Simulation summary

orthorhombic silver tin selenide Ag$_{2}$SnSe$_{3}$ (Fdd2, #43); DFT-PBEsol; lattice parameter a 8.491 Å; lattice constant b 25.66 Å; c-axis lattice parameter 11.81 Å
monoclinic intermetallic Ca$_{2}$PtCuAl$_{4}$ (Pm, #6); DFT-r2SCAN; lattice parameter a 4.157 Å; lattice constant b 7.162 Å; c-axis lattice parameter 5.647 Å; crystal density 4.748 g cm⁻³; mean distance to the closest neighbouring atom 2.614 Å; mean nearest-neighbour (NN) distance of calcium for a coordination number of 15 3.315 Å
La2RhZn3 (Pmm2); DFT-r2SCAN; lattice parameter a 3.951 Å; lattice constant b 4.495 Å; c-axis lattice parameter 7.607 Å
W3Ru (Pm-3n), V substituting for W, 1 in 24; DFT-r2SCAN; lattice parameter a 4.971 Å; average distance from the dopant site to its 14 nearest neighbors 2.869 Å; change in average atomic volume -0.540 %
rhombohedral ordered Ta$_{0.875}$Nb$_{0.125}$C (R$\bar{3}$m, #166), Cl on the C site (Cl$_{\mathrm{C}}$) (site 1 of 4), 4.17% Cl substitution; DFT-r2SCAN; lattice parameter a 3.187 Å; c-axis lattice parameter 62.28 Å; average distance from the dopant site to its 6 nearest neighbors 2.581 Å; change in average atomic volume 2.622 %
monoclinic zinc hafnium oxide Zn$_{2}$HfO$_{4}$ (C2/m, #12), N on the O site (N$_{\mathrm{O}}$) (3-fold site), site fraction 1/20; DFT-HSE06; lattice parameter a 11.21 Å; lattice constant b 3.267 Å; c-axis lattice parameter 5.191 Å; average distance from the dopant site to its 3 nearest neighbors 2.090 Å; change in average atomic volume 0.474 %
MgCdS2 (Pmmn); DFT-r2SCAN; lattice parameter a 3.774 Å; lattice constant b 5.330 Å; c-axis lattice parameter 7.572 Å
hexagonal intermetallic PtCu$_{3}$ (P6$_{3}$/mmc, #194), Ga on the Pt site (Ga$_{\mathrm{Pt}}$), 25% Ga substitution; DFT-r2SCAN; lattice parameter a 5.194 Å; c-axis lattice parameter 4.257 Å; average distance from the dopant site to its 12 nearest neighbors 2.597 Å; change in average atomic volume -0.548 %
intermetallic MnIr$_{5}$, (010) film, ≈11-Å-thick layer; DFT-PBEsol; lattice parameter a 3.795 Å; lattice constant b 3.797 Å; mean distance to the closest neighbouring atom 2.601 Å; thickness t measured between outermost atomic centres 9.236 Å
V7Ir (I4/mmm), Mo substituting for V (site 2 of 3), 1 in 28; DFT-r2SCAN; lattice parameter a 4.218 Å; c-axis lattice parameter 11.94 Å; average distance from the dopant site to its 8 nearest neighbors 2.586 Å; change in average atomic volume 0.584 %
Sr2Au3Al4Sb (P-4m2), In substituting for Au (4-fold site), 1 in 12; DFT-r2SCAN; lattice parameter a 4.568 Å; c-axis lattice parameter 10.74 Å; average distance from the dopant site to its 4 nearest neighbors 2.944 Å; change in average atomic volume 1.287 %
tetragonal ordered NbW$_{0.8}$Mo$_{0.2}$ (P4/mmm, #123); DFT-r2SCAN; lattice parameter a 3.223 Å; c-axis lattice parameter 16.17 Å; crystal density 12.81 g cm⁻³; mean distance to the closest neighbouring atom 2.792 Å; minimum atomic pair distance r$_{min}$ 2.788 Å
Bi2InS4I (C2/m), As substituting for S (next to 1 Bi and 2 In), 1 in 24; DFT-r2SCAN; lattice parameter a 12.85 Å; lattice constant b 3.967 Å; c-axis lattice parameter 9.716 Å; average distance from the dopant site to its 3 nearest neighbors 2.816 Å; change in average atomic volume -0.131 %
monoclinic titanium hafnium tantalum selenide TiHf$_{2}$TaSe$_{8}$ (C2/m, #12); r2SCAN+D3(BJ); lattice parameter a 13.89 Å; lattice constant b 3.626 Å; c-axis lattice parameter 12.60 Å
rhombohedral magnesium molybdenum oxide Mg$_{3}$MoO$_{6}$ (R3, #146), Au on the Mg site (Au$_{\mathrm{Mg}}$) (site 2 of 3), 16.7% Au substitution; DFT-r2SCAN; lattice parameter a 5.170 Å; c-axis lattice parameter 14.17 Å; average distance from the dopant site to its 6 nearest neighbors 2.302 Å; change in average atomic volume 5.439 %
cubic magnesium indium nitride Mg$_{6}$In$_{2}$N (Fm$\bar{3}$m, #225); DFT-r2SCAN; lattice parameter a 8.836 Å